First-principles data

Q: What does GGA-PBE give for tetragonal ordered Ga0.125Al0.875As in P-4m2 (+1% (001) biaxial strain)?
A: The elastic strain energy is 1.531 meV per atom and the mean in-plane stress (negative in compression) is 1.036 GPa.

Q: What does GGA-PBE give for orthorhombic titanium platinum silicide TiPtSi in Pnma (-1.2% (100) biaxial strain)?
A: The elastic strain energy is 4.812 meV per atom and the mean in-plane stress (negative in compression) is -4.223 GPa.

Q: What does GGA-PBEsol give for zinc-blende HfC in F-43m (uniaxial strain ε = +3% along [001])?
A: The elastic strain energy is 1.641 meV per atom and the axial stress under uniaxial loading (tensile positive) is 1.585 GPa.

Q: What does PBEsol+D3 give for monoclinic As2 Te3 in C2/m (uniaxial strain ε = -0.8% along [100])?
A: The elastic strain energy is 0.299 meV per atom and the axial stress under uniaxial loading (tensile positive) is -0.409 GPa.

Task: estimate the GGA-PBE result for Bi2Al4O9 in Pbam (+2% uniaxial strain along [010]).
Answer: elastic strain energy 2.205 meV per atom and axial stress under uniaxial loading (tensile positive) 2.861 GPa

Q: What does GGA-PBEsol give for trigonal Al2 N1 P1 in P3m1 (+2% (0001) biaxial strain)?
A: The elastic strain energy is 7.408 meV per atom and the mean in-plane stress (negative in compression) is 4.069 GPa.

Q: What does CHGNet 0.3.0 (machine-learned potential) give for Fe2AlO4 spinel (-1.5% (111) biaxial strain) (remark: doubtful: the cells may differ in a second way, such as a distortion that only some of them made, so their differences needn't come from the stated change)?
A: The elastic strain energy is -1.755 meV per atom and the mean in-plane stress (negative in compression) is -2.637 GPa.

Q: What does MACE-MPA-0 (machine-learned potential) give for C54 TiSi2 in Fddd (uniaxial strain ε = -0.5% along [001])?
A: The elastic strain energy is 0.364 meV per atom and the axial stress under uniaxial loading (tensile positive) is -1.689 GPa.

Task: estimate the MACE-MPA-0+D3(BJ) (machine-learned potential) result for trigonal ordered Ge0.25Si0.75O2 in P321 (+2% (0001) biaxial strain).
Answer: elastic strain energy 2.711 meV per atom and mean in-plane stress (negative in compression) 1.272 GPa

Task: estimate the MEAM (force field) result for MnFeNi6 in P4/mmm (-0.75% biaxial strain in the (110) plane).
Answer: elastic strain energy 1.316 meV per atom and mean in-plane stress (negative in compression) -2.516 GPa

Q: What does EAM (force field) give for orthorhombic intermetallic FeCoPdCu in Pmmm (-1.5% (001) biaxial strain) (remark: doubtful: it relaxed to a cell whose proportions differ from the given one's by over 8%)?
A: The elastic strain energy is 2.150 meV per atom and the mean in-plane stress (negative in compression) is -1.932 GPa.

Q: What does GFN1-xTB (tight binding) give for tetragonal ordered Ge0.5Si2.5N4 in I-4 (-0.8% (001) biaxial strain)?
A: The elastic strain energy is 1.287 meV per atom and the mean in-plane stress (negative in compression) is -2.416 GPa.

Task: estimate the SevenNet-0 (machine-learned potential) result for HfNi5 in F-43m (+4.5% shear strain between [110] and [001]).
Answer: elastic strain energy 6.102 meV per atom and shear component of the stress tensor 3.522 GPa

Q: What does CHGNet 0.3.0 (machine-learned potential) give for half-Heusler TiPtSn in F-43m (+3% (001) biaxial strain)?
A: The elastic strain energy is 7.050 meV per atom and the mean in-plane stress (negative in compression) is 2.220 GPa.

Q: What does Tersoff (force field) give for orthorhombic ordered Ge0.375Si0.625 in Cmm2 (uniaxial strain ε = +0.8% along [010])?
A: The elastic strain energy is 0.635 meV per atom and the axial stress under uniaxial loading (tensile positive) is 1.188 GPa.

Task: estimate the GGA-PBE result for orthorhombic intermetallic Ag6GaBi in Pmm2 ((001) plane strained biaxially by -2.25%, remaining dimensions unchanged) (remark: doubtful).
Answer: elastic strain energy 10.50 meV per atom

Task: estimate the WC result for Al3GaS6 in R3 (+2.25% uniaxial strain along [0001], other dimensions held).
Answer: elastic strain energy 4.656 meV per atom and axial stress under uniaxial loading (tensile positive) 3.697 GPa

Q: What does PET-MAD-S 1.6 (machine-learned potential) give for Ta3TiC4 in Pmmm (+1.5% uniaxial strain along [010])?
A: The elastic strain energy is 4.004 meV per atom and the axial stress under uniaxial loading (tensile positive) is 7.912 GPa.

Task: estimate the PET-MAD-S 1.6 (machine-learned potential) result for monoclinic ordered Ta0.5Nb0.5SbO5 in Pm (+2.4% (001) biaxial strain).
Answer: elastic strain energy 17.97 meV per atom and mean in-plane stress (negative in compression) 8.725 GPa

Task: estimate the GGA-PBEsol result for monoclinic sodium calcium tin oxide Na2CaSnO4 in C2/m ((010) plane strained biaxially by +1.6%, remaining dimensions unchanged).
Answer: elastic strain energy 3.269 meV per atom and mean in-plane stress (negative in compression) 2.694 GPa

Q: What does PET-OMat-S+D3(BJ) (machine-learned potential) give for a sheet of Bi2Te2Se (-2% biaxial strain in its plane)?
A: The elastic strain energy is 5.626 meV per atom and the mean in-plane 2D stress (positive = tensile) is -1.463 N/m.

Task: estimate the PET-OMat-S+D3(BJ) (machine-learned potential) result for tetragonal ordered Ba0.5Sr0.5HfO3 in P4/mmm (-1.6% (110) biaxial strain).
Answer: elastic strain energy 6.826 meV per atom and mean in-plane stress (negative in compression) -6.074 GPa

Q: What does PET-OMat-S (machine-learned potential) give for trigonal ordered Ga0.5Al0.5N in P3m1 (-2.4% (0001) biaxial strain)?
A: The elastic strain energy is 18.29 meV per atom and the mean in-plane stress (negative in compression) is -11.33 GPa.

Q: What does PET-OMat-S (machine-learned potential) give for HfSi3O8 in P2 (+1.5% biaxial strain in the (001) plane)?
A: The elastic strain energy is 6.001 meV per atom and the mean in-plane stress (negative in compression) is 7.031 GPa.

Q: What does MACE-MPA-0 (machine-learned potential) give for monoclinic scandium indium nitride Sc6InN7 in C2/m (+6.75% shear deformation between [010] and [100])?
A: The elastic strain energy is 26.07 meV per atom and the shear component of the stress tensor is 10.62 GPa.

Task: estimate the GGA-PBE result for SnSiO4 in Cmmm (-3% biaxial strain in the (001) plane).
Answer: elastic strain energy 23.65 meV per atom and mean in-plane stress (negative in compression) -13.00 GPa

Task: estimate the PBE+D3 result for CuAu-ordered In0.5Ga0.5Sb (-1.5% (110) biaxial strain).
Answer: elastic strain energy 3.048 meV per atom and mean in-plane stress (negative in compression) -1.036 GPa

Task: estimate the PET-OMat-S (machine-learned potential) result for orthorhombic ordered Co2Hf0.5Zr0.5Si2 in Cmmm (+1.5% (001) biaxial strain).
Answer: elastic strain energy 6.669 meV per atom and mean in-plane stress (negative in compression) 5.170 GPa

Q: What does PET-OMAD-S (machine-learned potential) give for LuGa2AlO6 in Cm (-3% biaxial strain in the (001) plane)?
A: The elastic strain energy is 12.57 meV per atom and the mean in-plane stress (negative in compression) is -4.498 GPa.

Task: estimate the MACE-MPA-0 (machine-learned potential) result for HgZn3S4 in P3m1 (-2% biaxial strain in the (10-10) plane).
Answer: elastic strain energy 5.967 meV per atom and mean in-plane stress (negative in compression) -2.224 GPa

Q: What does GGA-PBEsol give for trigonal C1 Na1 O3 Rb1 in P3m1 (uniaxial strain ε = -1% along [0001])?
A: The elastic strain energy is 0.198 meV per atom and the axial stress under uniaxial loading (tensile positive) is -0.307 GPa.

Task: estimate the PET-OMAD-S+D3(BJ) (machine-learned potential) result for SiO2 in Fd-3m (+1% biaxial strain in the (111) plane).
Answer: elastic strain energy 2.896 meV per atom and mean in-plane stress (negative in compression) 2.702 GPa